gas-phase dissociative electron attachment e⁻ + n-C5H12 → CH3CH2CH2CH2CH2⁻ + H, parent molecule: pentane
functional: r²SCAN-D4//ωB97X-D3(BJ)
remark: not checked against measurements
0 K thermochemical threshold energy: 4.27 eV